HSE predicts that orthorhombic CsRbTe$_2$ (Pmc2$_1$) has a theoretical smallest direct gap of 1.840 eV.